Simulation summary

| crystal | theory | formation enthalpy [eV atom⁻¹] |
|---|---|---|
| chalcopyrite CuAlTe2 | hybrid DFT (HSE06) | -0.51 |